Computed values

DFT (PBEsol) predicts that a C-on-N substitution (site 4 of 8) in Si$_3$Ge$_3$N$_8$ (No. 9) (sublattice concentration 1/16) has a substitution energy E$_{sub}$ of 3.2 eV.
r²SCAN+rVV10 predicts that Sb substituting for Sn (site 4 of 4) in Sn4S7Se (Pm) (1 in 8) (remark: doubtful: it includes the strain energy of another functional's geometry) has a substitution energy E$_{sub}$ of 1.2 eV.
DFT (PBE) gives a Ga-on-In substitution (6-fold site) in Ni$_2$In$_3$ (No. 164) (sublattice concentration 1/18) a substitution energy E$_{sub}$ of -0.3 eV.
r2SCAN meta-GGA predicts that a Zn-on-In substitution (site 2 of 3) in In$_5$AlAs$_4$P$_2$ (No. 25) (sublattice concentration 1/10) has a substitution energy E$_{sub}$ of 0.7 eV.
DFT (PBEsol) predicts that As on a lattice site (site 2 of 2) in Te (No. 5) (1-in-24 doping, with +1.5% equibiaxial strain parallel to (11-20)) (remark: doubtful: it includes the strain energy of another functional's geometry) has a substitution energy E$_{sub}$ of 0.5 eV.
DFT (PBEsol) predicts that Zn substituting for B in calcite-type AlBO3 (R-3c) (1 in 8) has a substitution energy E$_{sub}$ of 6.3 eV.
PET-OMat-S (machine-learned potential) gives a Mn-on-Cu substitution in Mg$_2$AgCuSb$_2$ (No. 160) (sublattice concentration 1/4) a substitution energy E$_{sub}$ of 0.5 eV.
PBE+D3(BJ) predicts that a Sb-on-As substitution in In$_2$AsP (No. 115) (sublattice concentration 1/8) (remark: doubtful: it includes the strain energy of another functional's geometry) has a substitution energy E$_{sub}$ of 0.5 eV.
DFT-LDA predicts that a Pb-on-In substitution in InNa$_3$O$_2$ (No. 47) (sublattice concentration 1/4) (remark: doubtful: it includes the strain energy of another functional's geometry) has a substitution energy E$_{sub}$ of 0.1 eV.
MACE-MPA-0 (machine-learned potential) predicts that a Ge-on-Si substitution in A15 Mo$_3$Si (sublattice concentration 1/8) has a substitution energy E$_{sub}$ of 0.6 eV.
optB86b-vdW predicts that Al on a lattice site in Ge-IV (sublattice concentration 1/32) (remark: doubtful: it includes the strain energy of another functional's geometry) has a substitution energy E$_{sub}$ of -0.1 eV.
MACE-MPA-0 (machine-learned potential) gives a P-on-O substitution (next to 1 Ga and 3 In) in GaZnInO$_4$ (No. 160) (sublattice concentration 1/16) a substitution energy E$_{sub}$ of 5.5 eV.
DFT (PBE) gives Si substituting for Ga (site 4 of 4) in InGa4AlSb6 (P3m1) (1 in 12) a substitution energy E$_{sub}$ of 1.1 eV.
rev-vdW-DF2 gives a Bi-on-S substitution in TaWSSe$_3$ (No. 156) (sublattice concentration 1/4) a substitution energy E$_{sub}$ of 2.8 eV.
DFT (PBE) predicts that a Sr-on-Na substitution (13-fold site) in Na$_2$BaSi$_4$ (No. 46) (sublattice concentration 1/8) has a substitution energy E$_{sub}$ of -0.5 eV.
r²SCAN+rVV10 gives a Nb-on-Hf substitution in HfTiTe$_4$ (No. 164) (sublattice concentration 1/4) a substitution energy E$_{sub}$ of 1.5 eV.